Relaxed structures from a DFT study of interstitial H near the interface of orthorhombic Hf0.5Zr0.5O2(100) on amorphous Al2O3

They can include metastable forms and reference structures, such as a clean host or a free molecule. Learned potentials proposed many of the starting structures, and made any amorphous part.

A periodic cell (Al54HHf25O181Zr25, charge -2, net moment 1 μB), relaxed in r2SCAN:
286
Lattice="11.3069 0 0 0.0483 11.343 0 0 0 24.4208" pbc="T T T"
O 6.178 1.544 0.099
O 7.098 3.922 0.064
O 3.564 8.171 0.107
O 4.427 10.789 0.135
O 1.394 3.388 0.167
O 4.697 4.474 0.224
O 8.62 6.045 0.182
O 10.101 10.079 0.358
O 8.938 2.15 0.462
O 11.127 6.463 0.484
O 1.783 10.968 0.527
Zr 4.171 6.407 1.045
Zr 6.364 10.999 1.024
Zr 1.906 1.622 1.146
H 6.072 8.926 1.07
Zr 8.841 4.276 1.157
Zr 11.085 8.323 1.225
Hf 5.541 3.015 1.446
Hf 1.077 5.071 1.407
Hf 9.848 0.605 1.532
Hf 7.495 7.346 1.486
Hf 3.25 9.72 1.482
O 3.776 1.829 1.815
O 8.165 10.887 1.968
O 10.647 4.043 2.054
O 1.532 8.602 2.064
O 5.906 6.199 2.213
O 9.434 7.954 2.424
O 0.383 1.162 2.481
O 2.789 5.658 2.518
O 7.3 3.429 2.57
O 5.011 10.281 2.602
O 6.064 1.222 2.723
O 3.851 8.019 2.748
O 1.621 3.413 2.785
O 8.339 5.723 2.789
O 10.579 10.29 2.852
O 0.354 6.417 3.083
O 2.604 10.986 3.11
O 9.367 1.758 3.199
O 4.868 3.946 3.212
O 7.128 8.521 3.245
Zr 8.815 9.685 3.744
Zr 4.343 0.666 3.753
Zr 11.132 2.907 3.772
Zr 6.581 5.16 3.844
Zr 2.101 7.437 3.788
Hf 7.544 1.872 4.084
Hf 3.067 4.103 4.108
Hf 9.852 6.396 4.062
Hf 5.314 8.681 4.12
Hf 0.795 10.918 4.096
O 3.141 2.046 4.633
O 9.973 4.353 4.638
O 0.932 8.875 4.642
O 7.7 11.139 4.637
O 5.415 6.624 4.696
O 0.134 1.295 5.127
O 2.405 5.838 5.127
O 9.219 8.113 5.117
O 6.926 3.563 5.192
O 4.669 10.42 5.184
O 5.788 1.331 5.371
O 1.288 3.571 5.409
O 8.084 5.86 5.384
O 3.542 8.145 5.392
O 10.351 10.386 5.426
O 8.836 2.041 5.827
O 4.327 4.299 5.849
O 11.123 6.574 5.806
O 2.071 11.091 5.845
O 6.593 8.865 5.853
Zr 1.955 1.806 6.419
Zr 8.74 4.111 6.413
Zr 4.221 6.38 6.416
Zr 11.009 8.644 6.407
Zr 6.504 10.931 6.414
Hf 9.981 0.633 6.723
Hf 0.959 5.159 6.725
Hf 7.761 7.445 6.727
Hf 5.489 2.892 6.756
Hf 3.258 9.717 6.764
O 3.792 1.721 7.303
O 10.579 3.997 7.295
O 6.08 6.265 7.252
O 1.539 8.572 7.292
O 8.334 10.817 7.294
O 0.453 1.126 7.74
O 2.727 5.673 7.716
O 7.261 3.433 7.768
O 9.533 7.96 7.777
O 5.062 10.2 7.838
O 6.183 1.161 8.014
O 8.456 5.689 7.997
O 3.904 7.964 8.013
O 10.666 10.215 8.025
O 1.614 3.4 8.059
O 9.403 1.79 8.473
O 4.897 3.992 8.501
O 0.372 6.292 8.459
O 7.168 8.515 8.477
O 2.677 10.803 8.509
Zr 6.626 5.18 9.023
Zr 2.127 7.383 9.019
Zr 4.428 0.564 9.082
Zr 11.111 2.873 9.059
Zr 8.858 9.733 9.088
Hf 0.831 10.823 9.308
Hf 7.614 1.872 9.415
Hf 3.103 3.988 9.386
Hf 9.885 6.416 9.361
Hf 5.379 8.598 9.424
O 5.362 6.546 9.836
O 0.918 8.801 9.909
O 7.768 11.209 9.949
O 3.18 1.962 9.952
O 10.069 4.389 9.998
O 0.181 1.198 10.31
O 2.431 5.716 10.254
O 7.03 3.611 10.355
O 9.299 8.132 10.44
O 8.06 5.913 10.555
O 4.636 10.314 10.572
O 10.322 10.443 10.642
O 5.728 1.407 10.697
O 1.294 3.476 10.73
O 3.498 8.046 10.683
O 6.773 8.907 11.012
O 8.906 2.052 11.167
O 4.354 4.237 11.235
O 11.122 6.619 11.191
O 2.053 10.889 11.229
Zr 1.88 1.541 11.538
Zr 8.63 4.182 11.657
Zr 4.103 6.275 11.653
Zr 11.074 8.771 11.659
Zr 6.491 10.877 11.661
Hf 0.803 5.059 11.884
Hf 7.883 7.441 11.971
Hf 3.402 9.541 12.136
Hf 10.003 0.617 12.167
Hf 5.336 2.727 12.226
O 5.912 6.862 12.348
O 10.459 4.136 12.668
O 2.342 5.931 12.747
O 8.465 10.694 12.711
O 3.421 1.974 12.776
O 1.505 8.535 12.816
O 0.381 1.638 12.951
O 7.097 3.413 12.971
O 8.332 5.731 13.11
O 9.691 8.093 13.148
O 11.111 10.362 13.14
O 6.077 0.947 13.212
O 5.204 9.775 13.277
O 3.817 7.694 13.458
O 9.421 1.985 13.915
Al 10.965 2.98 13.945
O 1.37 3.875 13.919
Al 5.635 7.832 13.899
O 7.404 8.265 13.851
O 2.868 10.468 13.918
O 4.406 3.825 14.134
Al 2.107 7.168 14.061
Al 8.694 9.524 14.071
Al 2.896 2.911 14.187
Al 1.206 9.928 14.198
Al 7.908 2.732 14.356
O 0.315 6.376 14.496
Al 6.406 0.313 14.81
Al 7.688 5.749 14.751
O 5.941 6.089 14.794
Al 10.182 7.361 14.755
Al 4.234 9.949 15.003
Al 4.483 5.191 15.198
O 1.588 8.434 15.306
O 7.797 10.551 15.265
O 8.092 4.143 15.417
Al 0.974 4.956 15.407
O 2.763 5.827 15.37
O 10.044 9.054 15.428
O 7.004 1.795 15.482
O 5.272 8.505 15.521
O 2.368 2.124 15.571
O 10.811 3.866 15.593
O 0.785 10.987 15.646
O 8.927 6.6 15.748
O 5.086 11.32 15.811
Al 1.673 0.911 16.506
O 3.263 9.93 16.531
Al 9.372 3.98 16.649
Al 11.044 9.957 16.597
O 4.458 4.883 16.95
Al 6.135 8.14 17.01
Al 2.241 8.634 16.953
Al 8.241 10.29 16.954
Al 7.335 1.965 17.173
O 1.186 5.2 17.23
O 9.087 2.316 17.26
O 7.872 8.621 17.34
O 6.658 6.447 17.43
Al 2.936 5.648 17.474
O 9.842 10.899 17.451
Al 4.363 11.005 17.488
O 7.33 0.28 17.748
O 0.49 1.404 17.749
Al 8.574 6.871 17.683
O 2.799 0.625 17.848
O 3.108 7.367 17.778
O 0.754 9.171 17.819
O 6.46 3.209 17.869
Al 5.954 4.842 17.901
O 5.363 9.419 17.935
O 9.002 5.06 17.987
Al 10.132 1.208 18.181
O 10.364 7.135 18.232
Al 0.23 5.829 18.592
O 5.081 0.344 18.969
Al 1.669 1.073 19.173
O 3.127 5.325 19.302
Al 0.078 8.325 19.291
Al 6.893 0.098 19.455
O 1.231 6.971 19.488
Al 5.005 9.189 19.61
O 1.683 2.825 19.749
O 5.884 4.923 19.667
O 8.023 6.792 19.676
O 10.188 2.075 19.765
O 10.863 4.699 19.76
Al 3.073 7.217 19.769
O 3.235 9.178 19.83
Al 9.052 5.104 19.947
O 5.015 7.454 19.862
O 8.746 0.141 20.046
O 0.554 11.184 19.975
O 9.863 8.912 20.07
O 4.459 2.826 20.34
O 8.13 3.668 20.305
Al 3.059 3.862 20.251
Al 6.35 6.447 20.322
O 6.372 10.034 20.348
O 6.794 1.618 20.362
Al 0.081 3.166 20.405
O 2.798 0.526 20.499
Al 4.484 1.068 20.453
Al 6.282 3.37 20.497
Al 8.588 1.939 20.64
Al 10.258 10.589 20.634
Al 2.083 10.229 20.746
O 0.859 8.924 20.952
Al 8.963 7.691 21.1
O 9.328 5.959 21.541
O 3.059 7.154 21.802
O 2.528 4.268 21.94
O 7.756 8.715 21.898
O 5.026 0.279 21.982
O 6.488 6.213 22.045
O 0.211 2.736 22.112
Al 6.353 10.255 22.114
O 6.247 3.492 22.299
O 8.73 2.023 22.401
O 0.498 6.304 22.423
Al 0.343 8.066 22.385
O 2.821 10.076 22.408
O 10.312 10.583 22.385
O 5.344 8.849 22.577
Al 2.157 5.874 22.65
O 9.928 7.979 22.748
Al 3.636 8.534 22.812
Al 1.782 2.962 22.921
Al 3.658 0.132 23.111
Al 6.696 7.734 23.065
Al 10.053 5.975 23.284
Al 8.919 9.558 23.33
O 2.719 1.576 23.375
Al 7.302 2.437 23.444
Al 10.172 2.452 23.419
Al 6.073 4.962 23.411
O 7.43 10.76 23.441
O 10.043 4.201 23.764
O 0.814 8.924 23.81
Al 0.262 10.672 23.817
O 11.137 1.095 24.227
O 5.929 6.661 24.276
O 7.909 8.417 24.294
O 2.425 5.814 24.374

A periodic cell (Al54HHf25O181Zr25, charge +1), relaxed in r2SCAN:
286
Lattice="11.3069 0 0 0.0483 11.343 0 0 0 24.4208" pbc="T T T"
O 7.098 3.945 0.028
O 3.717 8.227 0.025
O 6.185 1.582 0.07
O 1.404 3.451 0.14
O 8.597 6.114 0.138
O 7.506 8.683 0.109
O 4.487 10.725 0.108
O 4.683 4.454 0.221
O 10.088 10.083 0.378
O 9.005 2.175 0.518
O 11.114 6.456 0.512
O 1.812 11.005 0.545
Zr 6.435 11.105 0.956
Zr 1.906 1.7 1.143
Zr 8.864 4.245 1.139
Zr 4.159 6.275 1.089
Zr 11.098 8.329 1.23
Hf 1.054 5.084 1.418
Hf 5.567 3.017 1.473
Hf 7.56 7.208 1.509
Hf 9.888 0.616 1.551
Hf 3.197 9.823 1.553
O 3.79 1.788 1.8
O 1.582 8.577 2.026
O 8.178 10.942 1.959
O 10.656 4.045 2.068
O 5.957 6.108 2.201
O 9.437 7.919 2.401
O 0.427 1.129 2.505
O 2.794 5.62 2.531
O 5.084 10.236 2.493
O 7.324 3.402 2.562
O 6.083 1.221 2.696
O 3.887 7.999 2.691
O 1.638 3.387 2.765
O 8.383 5.665 2.792
O 10.584 10.253 2.856
O 0.382 6.417 3.088
O 7.086 8.535 3.093
O 9.409 1.748 3.225
O 4.872 3.924 3.205
O 2.642 10.934 3.167
Zr 8.805 9.65 3.712
Zr 4.381 0.654 3.756
Zr 11.155 2.89 3.789
Zr 2.132 7.43 3.791
Zr 6.606 5.12 3.882
Hf 7.58 1.838 4.09
Hf 3.075 4.074 4.127
Hf 9.891 6.362 4.079
Hf 5.328 8.658 4.095
Hf 0.78 10.903 4.13
O 3.17 2.015 4.627
O 0.948 8.852 4.629
O 7.715 11.11 4.618
O 10.006 4.331 4.658
O 5.438 6.609 4.672
O 2.417 5.824 5.125
O 9.22 8.091 5.083
O 4.687 10.394 5.136
O 0.138 1.286 5.151
O 6.943 3.525 5.193
O 5.806 1.302 5.368
O 1.317 3.55 5.405
O 8.101 5.829 5.381
O 3.561 8.129 5.368
O 10.369 10.368 5.434
O 8.839 2.012 5.839
O 4.354 4.285 5.835
O 11.132 6.556 5.81
O 6.628 8.845 5.798
O 2.076 11.075 5.85
Zr 1.952 1.785 6.428
Zr 8.755 4.082 6.431
Zr 4.233 6.364 6.413
Zr 11.014 8.622 6.412
Zr 6.513 10.899 6.406
Hf 9.984 0.611 6.746
Hf 0.97 5.141 6.735
Hf 7.771 7.418 6.719
Hf 5.502 2.873 6.76
Hf 3.264 9.696 6.754
O 6.09 6.244 7.24
O 3.795 1.704 7.295
O 10.593 3.973 7.302
O 1.547 8.567 7.284
O 8.324 10.807 7.308
O 2.744 5.652 7.715
O 0.462 1.103 7.757
O 7.271 3.406 7.779
O 9.533 7.944 7.764
O 5.06 10.194 7.809
O 6.157 1.148 8.037
O 8.461 5.669 7.994
O 3.912 7.952 7.998
O 10.657 10.196 8.038
O 1.62 3.384 8.059
O 9.406 1.759 8.492
O 4.902 3.971 8.491
O 0.384 6.283 8.454
O 7.169 8.499 8.453
O 2.693 10.796 8.505
Zr 6.632 5.16 9.028
Zr 2.133 7.38 9.02
Zr 4.399 0.576 9.063
Zr 11.116 2.859 9.073
Zr 8.85 9.707 9.097
Hf 0.83 10.818 9.312
Hf 7.611 1.856 9.433
Hf 3.105 4.003 9.378
Hf 9.895 6.388 9.363
Hf 5.393 8.578 9.414
O 5.371 6.535 9.824
O 3.191 1.96 9.938
O 0.936 8.805 9.913
O 10.064 4.363 9.997
O 7.717 11.175 9.97
O 0.189 1.187 10.328
O 2.443 5.727 10.252
O 7.003 3.587 10.376
O 9.312 8.109 10.423
O 4.747 10.328 10.521
O 8.065 5.891 10.555
O 10.308 10.434 10.639
O 5.74 1.347 10.719
O 1.311 3.475 10.735
O 3.53 8.062 10.669
O 6.802 8.898 11.003
O 8.888 2.021 11.173
O 4.361 4.231 11.22
O 11.128 6.603 11.189
O 2.11 10.909 11.196
Zr 1.884 1.549 11.554
Zr 4.11 6.275 11.649
Zr 8.628 4.17 11.674
Zr 11.072 8.758 11.66
Zr 6.526 10.867 11.715
Hf 0.81 5.053 11.906
Hf 7.894 7.427 11.973
Hf 3.4 9.541 12.121
Hf 10.014 0.618 12.183
Hf 5.348 2.748 12.217
O 5.918 6.851 12.339
O 10.459 4.119 12.665
O 2.362 5.929 12.748
O 8.451 10.684 12.712
O 3.437 1.976 12.767
O 1.517 8.54 12.794
O 0.392 1.637 12.957
O 7.1 3.408 12.986
O 8.334 5.724 13.115
O 9.689 8.095 13.144
O 11.122 10.364 13.123
O 6.128 0.931 13.223
O 5.213 9.802 13.191
O 3.823 7.714 13.442
O 7.397 8.272 13.84
O 9.418 1.978 13.921
O 1.372 3.877 13.917
Al 5.637 7.815 13.894
O 2.875 10.459 13.902
Al 10.965 2.979 13.96
O 4.422 3.829 14.114
Al 2.114 7.172 14.056
Al 8.685 9.521 14.092
Al 2.907 2.917 14.185
Al 1.205 9.932 14.201
Al 7.911 2.74 14.382
O 0.321 6.377 14.469
Al 7.69 5.761 14.759
O 5.94 6.104 14.793
Al 10.195 7.37 14.754
Al 6.409 0.349 14.854
Al 4.221 9.963 15.009
Al 4.489 5.189 15.193
O 1.582 8.437 15.293
O 7.794 10.575 15.275
O 8.082 4.159 15.434
Al 0.968 4.966 15.406
O 2.768 5.83 15.369
O 10.043 9.069 15.418
O 6.978 1.838 15.521
O 5.276 8.539 15.492
O 2.379 2.118 15.559
O 10.804 3.878 15.593
O 0.78 10.994 15.643
O 8.934 6.614 15.747
O 5.07 11.334 15.812
Al 1.677 0.916 16.502
O 3.241 9.947 16.528
Al 11.025 9.981 16.6
Al 9.37 4.011 16.66
O 4.46 4.887 16.943
Al 2.215 8.648 16.948
Al 6.127 8.156 16.994
Al 8.222 10.318 16.971
Al 7.321 2 17.214
O 1.167 5.234 17.223
O 9.073 2.347 17.266
O 7.862 8.643 17.336
O 6.653 6.467 17.423
Al 2.928 5.664 17.451
O 9.826 10.924 17.461
Al 4.346 11.011 17.492
O 0.488 1.425 17.736
Al 8.561 6.896 17.676
O 7.309 0.306 17.775
O 3.095 7.389 17.773
O 0.73 9.184 17.823
O 2.798 0.645 17.858
Al 5.945 4.866 17.908
O 5.343 9.423 17.919
O 6.441 3.215 17.975
O 8.974 5.087 18
Al 10.132 1.239 18.165
O 10.334 7.158 18.26
Al 0.216 5.852 18.598
O 5.054 0.275 19.023
Al 1.65 1.108 19.165
O 3.107 5.346 19.281
Al 0.049 8.341 19.306
Al 6.893 0.097 19.485
O 1.214 7 19.492
Al 4.995 9.237 19.6
O 1.654 2.854 19.747
O 5.845 4.965 19.671
O 7.979 6.827 19.715
Al 3.056 7.227 19.733
O 10.166 2.086 19.762
O 10.839 4.728 19.774
O 4.987 7.496 19.874
O 3.226 9.205 19.893
Al 9.03 5.135 19.954
O 0.522 11.201 19.971
O 8.719 0.148 20.099
O 9.837 8.914 20.138
Al 3.038 3.887 20.232
O 4.431 2.837 20.304
O 8.111 3.694 20.318
Al 6.307 6.477 20.335
O 6.774 1.626 20.381
Al 0.053 3.186 20.403
Al 6.255 3.381 20.415
O 6.408 10.002 20.367
O 2.755 0.567 20.511
Al 4.443 1.084 20.454
Al 8.572 1.959 20.646
Al 2.028 10.277 20.733
Al 10.235 10.61 20.661
O 0.832 8.945 20.979
Al 8.906 7.709 21.125
O 9.313 6.004 21.561
O 3.027 7.135 21.764
O 2.507 4.292 21.936
O 4.996 0.293 21.984
O 7.748 8.717 22.038
O 0.191 2.745 22.115
O 6.432 6.256 22.075
Al 6.332 10.302 22.11
O 6.183 3.533 22.25
O 8.706 2.066 22.418
O 0.459 6.359 22.446
Al 0.265 8.121 22.413
O 2.758 10.131 22.415
O 10.309 10.576 22.415
Al 2.113 5.891 22.642
Al 3.558 8.575 22.61
O 5.294 8.886 22.573
Al 1.774 2.969 22.896
O 9.866 7.997 22.916
Al 3.645 0.143 23.137
Al 6.626 7.762 23.099
Al 7.222 2.496 23.337
Al 10.047 6.002 23.284
O 2.728 1.605 23.404
Al 10.163 2.464 23.425
Al 6.04 4.976 23.383
Al 8.856 9.591 23.407
O 7.438 10.872 23.394
O 10.03 4.225 23.77
O 0.839 8.941 23.832
Al 0.259 10.688 23.817
O 11.159 1.108 24.235
O 5.873 6.707 24.321
O 2.431 5.917 24.378
H 4.63 8.575 24.4

A periodic cell (Al54HHf25O181Zr25, charge +1), relaxed in r2SCAN:
286
Lattice="11.3069 0 0 0.0483 11.343 0 0 0 24.4208" pbc="T T T"
O 7.048 3.803 0.011
O 8.038 8.545 0.042
O 6.202 1.482 0.135
O 1.377 3.442 0.14
O 5.892 7.388 0.116
O 3.428 8.217 0.104
O 4.482 10.764 0.124
O 4.666 4.487 0.194
O 8.924 2.111 0.435
O 10.208 10.143 0.4
O 10.944 6.421 0.479
O 1.844 10.994 0.519
Zr 4.165 6.455 1.007
Zr 1.901 1.698 1.134
Zr 8.808 4.244 1.086
Zr 6.386 11.087 1.086
Zr 11.083 8.303 1.231
Hf 1.049 5.085 1.404
Hf 5.55 3.011 1.49
Hf 3.24 9.748 1.484
Hf 9.911 0.628 1.558
Hf 7.562 7.334 1.583
O 3.785 1.822 1.808
O 8.198 10.923 1.94
O 10.601 3.988 2.005
O 5.967 6.061 2.109
O 1.517 8.609 2.061
O 0.441 1.15 2.508
O 7.33 3.405 2.547
O 2.808 5.667 2.495
O 9.466 7.961 2.49
O 5.073 10.238 2.523
O 6.065 1.216 2.727
O 8.397 5.708 2.696
O 3.879 8.01 2.705
O 1.611 3.441 2.754
O 10.573 10.319 2.886
O 0.361 6.409 3.043
O 7.067 8.589 3.094
O 9.392 1.755 3.213
O 4.881 3.918 3.214
O 2.644 10.931 3.153
Zr 4.327 0.663 3.773
Zr 11.134 2.907 3.775
Zr 6.594 5.14 3.832
Zr 2.116 7.438 3.774
Zr 8.845 9.7 3.768
Hf 7.573 1.86 4.107
Hf 3.065 4.115 4.1
Hf 9.879 6.392 4.079
Hf 5.301 8.68 4.128
Hf 0.813 10.915 4.126
O 3.145 2.046 4.612
O 9.982 4.352 4.624
O 5.428 6.617 4.635
O 0.936 8.863 4.642
O 7.707 11.138 4.627
O 0.134 1.301 5.14
O 2.406 5.846 5.112
O 9.205 8.115 5.114
O 6.934 3.558 5.178
O 4.674 10.416 5.157
O 8.094 5.859 5.338
O 5.799 1.323 5.384
O 1.305 3.576 5.392
O 3.558 8.144 5.37
O 10.355 10.381 5.443
O 8.837 2.037 5.833
O 4.334 4.301 5.828
O 11.126 6.571 5.792
O 6.615 8.86 5.799
O 2.081 11.099 5.853
Zr 1.944 1.817 6.425
Zr 8.744 4.111 6.416
Zr 4.232 6.373 6.408
Zr 11.015 8.64 6.424
Zr 6.506 10.924 6.423
Hf 9.984 0.633 6.747
Hf 0.966 5.158 6.731
Hf 7.774 7.436 6.721
Hf 5.491 2.898 6.759
Hf 3.26 9.714 6.769
O 6.09 6.254 7.223
O 3.786 1.726 7.295
O 10.585 3.988 7.285
O 1.548 8.587 7.292
O 8.32 10.829 7.312
O 0.463 1.122 7.75
O 2.743 5.674 7.704
O 7.27 3.424 7.767
O 9.536 7.958 7.773
O 5.061 10.211 7.818
O 8.462 5.689 7.976
O 3.916 7.966 8
O 10.657 10.216 8.04
O 6.149 1.17 8.051
O 1.616 3.408 8.057
O 0.385 6.3 8.446
O 7.171 8.515 8.447
O 9.406 1.772 8.491
O 4.902 3.993 8.49
O 2.695 10.812 8.512
Zr 6.64 5.171 9.026
Zr 2.14 7.392 9.024
Zr 4.4 0.591 9.077
Zr 11.115 2.875 9.072
Zr 8.851 9.722 9.107
Hf 0.831 10.83 9.317
Hf 7.616 1.864 9.442
Hf 3.107 4.013 9.382
Hf 9.899 6.4 9.367
Hf 5.399 8.593 9.423
O 5.383 6.547 9.82
O 3.195 1.978 9.94
O 0.946 8.818 9.917
O 10.062 4.372 9.989
O 7.719 11.187 9.977
O 0.201 1.204 10.322
O 2.456 5.739 10.25
O 7.013 3.599 10.372
O 9.322 8.121 10.427
O 8.074 5.902 10.549
O 4.755 10.343 10.525
O 10.319 10.446 10.64
O 5.746 1.356 10.748
O 1.315 3.491 10.738
O 3.542 8.073 10.672
O 6.812 8.909 11.002
O 8.895 2.026 11.177
O 4.372 4.239 11.228
O 11.14 6.606 11.186
O 2.119 10.926 11.203
Zr 1.887 1.563 11.56
Zr 8.633 4.179 11.681
Zr 4.125 6.286 11.652
Zr 11.084 8.764 11.667
Zr 6.533 10.877 11.743
Hf 0.822 5.062 11.922
Hf 7.906 7.437 11.976
Hf 3.413 9.554 12.129
Hf 10.015 0.62 12.192
Hf 5.357 2.763 12.236
O 5.932 6.852 12.339
O 10.467 4.119 12.667
O 8.467 10.678 12.709
O 3.451 1.981 12.768
O 2.384 5.935 12.75
O 1.533 8.543 12.798
O 0.394 1.636 12.959
O 7.113 3.416 12.994
O 8.341 5.73 13.111
O 9.706 8.088 13.145
O 11.139 10.365 13.122
O 5.221 9.832 13.186
O 6.18 0.953 13.266
O 3.846 7.725 13.448
O 7.405 8.288 13.831
O 9.416 1.969 13.928
O 1.394 3.875 13.904
Al 5.658 7.789 13.911
O 2.894 10.457 13.915
Al 10.972 2.974 13.96
O 4.455 3.816 14.14
Al 2.144 7.166 14.067
Al 8.702 9.522 14.099
Al 2.928 2.924 14.187
Al 1.225 9.923 14.201
Al 7.897 2.715 14.397
O 0.348 6.363 14.477
Al 7.715 5.744 14.768
O 5.963 6.091 14.791
Al 10.217 7.361 14.76
Al 6.427 0.368 14.906
Al 4.247 9.954 15.018
Al 4.533 5.166 15.242
O 1.607 8.427 15.296
O 7.824 10.593 15.277
O 8.118 4.142 15.422
Al 1.005 4.95 15.415
O 2.81 5.814 15.38
O 10.07 9.068 15.405
O 5.311 8.536 15.499
O 6.955 1.871 15.593
O 2.406 2.128 15.561
O 10.844 3.849 15.591
O 0.813 10.992 15.636
O 8.949 6.612 15.737
O 5.093 11.31 15.846
Al 1.718 0.911 16.494
O 3.27 9.92 16.54
Al 9.404 3.964 16.641
Al 11.05 9.981 16.585
O 4.507 4.894 17.003
Al 6.169 8.14 17.002
Al 2.237 8.63 16.956
Al 8.247 10.317 16.973
O 1.21 5.212 17.232
Al 7.306 2.013 17.3
O 9.072 2.321 17.28
O 7.896 8.64 17.333
O 6.685 6.455 17.403
O 9.853 10.926 17.44
Al 2.962 5.664 17.486
Al 4.37 10.955 17.526
O 0.524 1.437 17.713
Al 8.58 6.858 17.697
O 7.307 0.28 17.788
O 3.115 7.387 17.8
O 0.751 9.187 17.806
O 2.842 0.642 17.851
O 9.04 5.037 17.964
O 5.371 9.36 17.966
O 6.46 3.251 18.123
Al 5.96 4.939 18.052
Al 10.17 1.224 18.153
O 10.38 7.14 18.197
Al 0.237 5.836 18.589
O 5.07 0.16 19.083
Al 1.686 1.125 19.146
O 3.146 5.36 19.313
Al 0.044 8.329 19.252
O 1.217 6.996 19.502
Al 6.995 11.34 19.51
O 8.074 6.71 19.615
O 10.208 2.059 19.747
O 1.685 2.869 19.735
Al 5.019 9.203 19.657
O 10.861 4.722 19.774
O 5.96 5.038 19.832
Al 3.075 7.244 19.785
Al 9.033 5.078 19.907
O 3.232 9.216 19.893
O 0.56 11.222 19.926
O 4.994 7.474 20.009
O 9.807 8.911 20.047
O 8.779 0.09 20.08
Al 3.072 3.889 20.232
O 6.825 1.557 20.295
O 4.466 2.836 20.257
Al 6.328 3.321 20.327
O 8.169 3.623 20.331
Al 0.075 3.177 20.382
O 2.776 0.59 20.504
Al 4.471 1.082 20.45
O 6.454 9.946 20.476
Al 8.612 1.887 20.624
Al 10.31 10.571 20.644
Al 6.366 6.573 20.676
Al 2.035 10.298 20.703
O 0.778 8.994 20.923
Al 8.906 7.64 21
O 9.286 5.925 21.559
O 7.327 7.888 21.741
O 2.912 7.213 21.808
O 2.533 4.314 21.939
O 4.957 0.3 22.004
O 0.226 2.757 22.101
O 6.233 3.111 22.222
Al 6.197 10.3 22.176
Al 0.208 8.123 22.327
O 8.799 1.934 22.386
O 6.155 5.89 22.391
O 0.393 6.355 22.435
O 2.624 10.202 22.444
O 10.401 10.661 22.415
Al 2.07 5.909 22.641
O 9.757 8.161 22.613
O 5.091 8.972 22.663
Al 3.34 8.607 22.813
Al 1.794 2.996 22.899
Al 3.608 0.158 23.157
Al 10.05 5.883 23.213
Al 5.844 4.444 23.267
Al 7.198 7.105 23.32
O 7.482 10.693 23.298
O 2.751 1.648 23.422
Al 7.384 2.27 23.437
Al 10.213 2.415 23.385
H 5.416 8.456 23.476
Al 9.031 9.691 23.462
O 9.991 4.162 23.749
O 0.765 8.873 23.792
Al 0.37 10.697 23.804
O 11.206 1.137 24.265
O 8.38 6.068 24.315
O 2.364 5.866 24.372
